Calculated properties

Crystal & Space group & Method & Magnetization M [μB/atom] \\
\hline
Cs3NiCoO5 & P1 & r²SCAN+U & 0.10 \\